Simulation summary

Crystal, System, Functional, Quadrupole coupling constant of ⁶⁷Zn [MHz], ηQ, Spin-up minus spin-down electron count in the atom's Voronoi cell [electrons], Ns↑ − Ns↓ in the atom's PAW sphere [electrons], p-orbital spin population in the atom's PAW sphere [electrons], Integrated d spin density inside the atomic PAW sphere [electrons]
ZnO (zinc monoxide), "missing zinc atom adjacent to a silver dopant on a zinc site, charge 0, spin 1/2, about Cs symmetry, nucleus: Zn with 4 O at 1.94 to 2.01 Å, 2.01 Å from the atom with the most spin", HSE06, 18.2, 0.65, 0.003, -0.004, -0.006, 0.014